Computed values

## an O vacancy with added NH near the interface of amorphous SiO2 on monolayer MoS2, 1.8 Å into the amorphous SiO2 from interface 1
HISS results
remark: one site in one model; not checked against measurements
passivation reaction energy (negative if exothermic) exchanging atoms with N2 molecules and H2 molecules (Fermi level at mid-gap of monolayer MoS2): -3.57 eV
passivation reaction energy (negative if exothermic) from NH3, releasing H2 (Fermi level at mid-gap of monolayer MoS2): -2.34 eV